First-principles data

## GaZrSe3 (P-3m1)
r2SCAN+rVV10 results
bulk modulus B: 34 GPa

## PdSeS (P2_1/c, monoclinic)
r2SCAN+rVV10 results
bulk modulus B: 48 GPa

## KCuZnTiSe3S (Ama2, orthorhombic)
r2SCAN meta-GGA results
bulk modulus B: 22 GPa

## TaW3 (Fm-3m, cubic)
r2SCAN meta-GGA results
bulk modulus B: 292 GPa

## MoO3 (molybdic oxide) (I23, cubic)
r2SCAN meta-GGA results
bulk modulus B: 41 GPa

## MnCo6B3 (P6_3mc, hexagonal)
r2SCAN meta-GGA results
bulk modulus B: 228 GPa

## Cd2SiTe4 (I-4, tetragonal)
r2SCAN+rVV10 results
bulk modulus B: 33 GPa

## AlB12C6N10 (Pmm2, orthorhombic)
r2SCAN meta-GGA results
bulk modulus B: 129 GPa